Calculated properties

cubic Ti<sub>2</sub>MoPd in Fm-3m, neutral palladium antisite on the titanium site (Pd<sub>Ti</sub>), 32-atom simulation cell, with respect to the elemental phases | r2SCAN | defect formation enthalpy ΔH<sub>f</sub> 1.3 eV
trigonal HfTa<sub>5</sub>N<sub>6</sub> in P-3m1, neutral vacant nitrogen site (Va<sub>N</sub>) (site 1 of 3), 48-atom simulation cell, with respect to the elemental phases | r2SCAN+D3(BJ)-ATM | defect formation enthalpy ΔH<sub>f</sub> 3.6 eV
Cd3S2Se in P63mc, neutral F interstitial, 36-atom cell, from the pure elements | PBEsol | defect formation enthalpy ΔH<sub>f</sub> -1.4 eV
monoclinic Ti<sub>4</sub>NbNi<sub>3</sub>Ge<sub>4</sub> in Pm, neutral vacant nickel site (Va<sub>Ni</sub>) (3-fold site), 24-atom simulation cell, with respect to the elemental phases | mBEEF (remark: doubtful: it includes the strain energy of another functional's geometry) | defect formation enthalpy ΔH<sub>f</sub> 2.1 eV
trigonal Ag<sub>2</sub>IrF<sub>6</sub> in P-31m, neutral oxygen in an interstitial position (O<sub>i</sub>), 27-atom simulation cell, with respect to the elemental phases | PBEsol (remark: doubtful: the cell isn't fully relaxed) | defect formation enthalpy ΔH<sub>f</sub> -0.3 eV
NaCuZr2F11 in P-1, neutral F vacancy (site 3 of 6), 30-atom cell, from the pure elements | PBEsol (remark: doubtful) | defect formation enthalpy ΔH<sub>f</sub> 3.2 eV
triclinic SrAg<sub>2</sub>SiSSe<sub>3</sub> in P1, neutral vacant selenium site (Va<sub>Se</sub>) (site 3 of 3), 32-atom simulation cell, with respect to the elemental phases | OFR2 (remark: doubtful: it includes the strain energy of another functional's geometry) | defect formation enthalpy ΔH<sub>f</sub> 2.1 eV
tetragonal Rb<sub>5</sub>NaO<sub>2</sub>Te in P4/mmm, neutral vacant rubidium site (Va<sub>Rb</sub>) (12-fold site), 36-atom simulation cell, with respect to the elemental phases | r2SCAN | defect formation enthalpy ΔH<sub>f</sub> 2.2 eV
trigonal TaWSe<sub>3</sub>Te in P3m1, neutral selenium antisite on the tantalum site (Se<sub>Ta</sub>) (next to 6 Se), 36-atom simulation cell, with respect to the elemental phases | OFR2 (remark: doubtful: it includes the strain energy of another functional's geometry) | defect formation enthalpy ΔH<sub>f</sub> 3.4 eV
trigonal CrMo<sub>3</sub>C<sub>2</sub>N<sub>2</sub> in P3m1, neutral nitrogen antisite on the carbon site (N<sub>C</sub>) (next to 6 Mo), 32-atom simulation cell, with respect to the elemental phases | r2SCAN | defect formation enthalpy ΔH<sub>f</sub> -0.8 eV
trigonal Pt<sub>5</sub>SSe<sub>4</sub>Te<sub>5</sub> in P3m1, neutral copper in an interstitial position (Cu<sub>i</sub>), 45-atom simulation cell, with respect to the elemental phases | r2SCAN (remark: doubtful: it includes the strain energy of another functional's geometry) | defect formation enthalpy ΔH<sub>f</sub> 1.0 eV
orthorhombic In<sub>3</sub>Al<sub>2</sub>P<sub>3</sub>As<sub>2</sub> in Imm2, neutral vacant aluminum site (Va<sub>Al</sub>) (next to 2 As and 2 P), 30-atom simulation cell, with respect to the elemental phases | r2SCAN | defect formation enthalpy ΔH<sub>f</sub> 5.0 eV